DFT results

- Ba4Pd11Cd2H2 (C2/m), (001) surface: PET-MAD, on a structure that it relaxed and DFT didn't adsorption energy of CO by a learned potential, which relaxed the structure -2.17 eV